CrVO$_4$ [Pnc2] by r2SCAN+U with independent particles and r2SCAN+U's gap, at long wavelengths → long-wave birefringence by independent particles 0.484, long-wave refractive index by independent particles 3.01